First-principles data

formula & space group & method & remark & energy of mixing from MgZn4Se3Te2 and MgZn4S3Te2 in the Cm structure [meV/atom] \\
\hline
Mg1 S1 Se2 Te2 Zn4 & Cm, No. 8 & r2SCAN+D3(BJ) & doubtful: it includes the strain energy of another functional's geometry & 2.196 \\